First-principles data

PBEsol run on fcc platinum finished: DOS within ~0.2 eV of E_F = 1.889 states/eV per atom, mean carrier speed at the Fermi energy = 4.146 10⁵ m/s
PBE run on Ga2SeS, sheet finished: theoretical E_g^dir = 2.394 eV
Stillinger-Weber (force field) run on ordered Hg0.5Zn0.5S (space group P3m1) finished: polycrystalline shear modulus in the Voigt-Reuss-Hill approximation = 28.10 GPa, VRH Young's modulus = 76.08 GPa, elastic stiffness coefficient c11 = 130.3 GPa, elastic stiffness coefficient c12 = 67.38 GPa, elastic stiffness coefficient c13 = 63.94 GPa, elastic stiffness coefficient c33 = 130.2 GPa
PBEsol run on YMnAl (space group P4/nmm) finished: lowest optical-branch frequency at the BZ center (negative for an imaginary mode) = 105.4 1/cm
PBEsol run on MnCdTe2 (space group R3m), 2 GPa (remark: not the ground state) finished: lattice parameter along the a axis = 4.464 Å, cell length c = 21.48 Å, ρ_calc = 5.678 g/cm³, average nearest-neighbor distance = 2.685 Å, shortest Te–neighbor distance in the first coordination shell = 2.646 Å, largest Te–ligand distance in the first coordination shell = 2.772 Å
PBE run on TiGe3C4 (space group P3m1) finished: hole eff. mass (directional harmonic avg.) = 0.545 m₀
PBE run on HfSn3O8 (space group Pm), -0.8% uniaxial deformation along [100] finished: strain energy per atom = 0.054 meV per atom, applied uniaxial stress (σ > 0 for tension) = -0.055 GPa
HSE06@PBE run on ZnSnO2 (space group P4mm), 1 GPa finished: theoretical band gap = 1.92 eV
SevenNet-l3i5 (machine-learned potential) run on CoAgAl2 (space group P4/mmm) finished: lowest optical-branch frequency at the BZ center (negative for an imaginary mode) = 55.59 1/cm
PBE run on NaVS2 (space group C2/m), +4.5% biaxial strain in the (001) plane finished: theoretical band gap = 0.00 eV
PBEsol run on 24R-SiC (space group R3m), +0.5% biaxial strain in the (0001) plane finished: ε_zz (z normal to the (0001) plane) = -0.105 %
r2SCAN run on CsCd4As3 (space group P4/mmm) finished: lowest optical-branch frequency at the BZ center (negative for an imaginary mode) = 39.94 1/cm